First-principles data

Si–N bond cleavage in Si(NH2)(OH)2-N(SiH3)2 (a silicon nitride cluster model) by HF2⁻ with NH4⁺ in aqueous solution, reactants plus 3 explicit H2O, preformed etchant complex conc. 1 M, associative mechanism
functional: PBE0-D3(BJ)/SMD//B3LYP-D4
remark: this method missed its lab check; probably overstates the barrier, as another protonated group would leave first; ωB97M-V's Si-N barriers are far below those from measured etch rates
overall free-energy barrier ΔG‡ (25 °C, largest climb from the reactants or any earlier minimum): 41.1 kJ mol⁻¹
log10 k (Eyring, per bond, k in s⁻¹, 25 °C, 1 M preassociated etchant): 5.6

amorphous InGaZnO_x (In/Ga/Zn molar ratio 1/4/1), O atom (neighbours Ga at 1.83 Å (which has 4 O), Ga at 1.87 Å (4 O), Ga at 2.02 Å (6 O); 3.39 Å from the defect) at an O vacancy (charge +2; the missing O was bonded to 1 In and 2 Ga; nearest metals Ga at 2.6 Å, In at 2.7 Å, Ga at 3.1 Å, Ga at 3.3 Å and Zn at 3.4 Å), broadened by 1 eV, energy scale aligned to the experimental peak of ZnO
functional: r²SCAN with a full core hole
remark: not checked against measurements; a learned potential made the glass; includes a lasting rearrangement of the glass
oxygen K-edge photoabsorption cross section at peak 1 of 2: 1.32 Mb
maximum cross-section σ_max of O K-edge absorption peak 2 of 2: 1.01 Mb

polar orthorhombic (Pca21) Hf0.5Zr0.5O2 with Sr on 6.25% of the cation sites and W on 6.25% of the cation sites, stress-free, one quasi-random Hf14Zr14Sr2W2O64 cell
functional: LDA
remark: not checked against measurements
a-axis lattice constant: 5.208 Å
unit-cell edge b: 5.027 Å
c lattice parameter: 5.045 Å

a-Ga-Zn-O (cation ratio Ga:Zn = 5:1), Ga atom (with a share of the trapped electrons; neighbours O at 1.90, 1.91, 1.97 and 2.34 Å; nearest metal Ga at 2.65 Å; 1.53 Å from the defect) at an O vacancy (charge 0; the missing O was bonded to 3 Ga; nearest metals Ga at 1.5 Å, Ga at 1.6 Å, Ga at 2.2 Å, Ga at 3.1 Å and Zn at 3.5 Å)
functional: r2SCAN
remark: a learned potential made the glass
change in atomic-sphere s occupancy Δns (same atom, with the defect minus without): 0.08

IGZO in P2/m, (Li_Zn + N_O) complex, ordered-cation cell, O site, neighbours 2 Ga + 2 Zn, d_avg = 2.03 Å, M = 2 μB (q = +2), M = 1 μB (q = +1), metastable at q = +2
functional: HISS
remark: one charge is never the lowest (negative U)
generalized coordinate change ΔQ, charge states +2/+1: 4.67 amu^½ Å
largest shift in atomic position between the relaxed +2 and +1 charge states: 0.41 Å

surface reaction CH3CH2I_ads → CH3CHI_ads + H_ads on Mo(110) with 4.5 × 10¹⁴ cm⁻² of preadsorbed N(CH3)2, 1.12 nm² of surface per periodic cell
functional: harmonic transition-state theory on RPBE//rev-vdW-DF2
remark: the layer rearranges into a higher form than its reference, and a lower one may exist; may be too fast, as any rise to the separated fragments isn't counted; a reactant or product has no intact minimum; further bonds break past the saddle
common logarithm of the reaction probability per surface collision from the gas phase at 300 °C, layer blocking not included: -32.1

molybdenite (molybdenum disulphide) in P63/mmc, Ru_i
functional: DD-RSH-CAM
remark: a lower state may be missing; less sure for a partly filled d or f shell; this method missed its lab check
(0/−1) charge transition level below the CBM: 0.47 eV

elementary step HI* → H* + I* over the silicon-terminated (112) facet of tetragonal WSi2 with oxygen preadsorbed at 14.5 atoms nm⁻², 1.24 nm² of surface per periodic cell
functional: harmonic transition-state theory on r²SCAN+rVV10//rev-vdW-DF2
remark: the same calculation in rev-vdW-DF2 missed its lab check on clean surfaces' barriers; the surface itself rearranges; the layer has a lower arrangement that the search missed; the barrier may be too high, as the path starts above the reactants' lowest state; the layer rearranges into a higher form than its reference, and a lower one may exist; may include a further rebuilding of the surface
lg(k_fwd/s⁻¹) at 200 °C: -9.0
lg(k_fwd/s⁻¹) at 300 °C: -5.2
lg(k_fwd/s⁻¹) at 400 °C: -2.6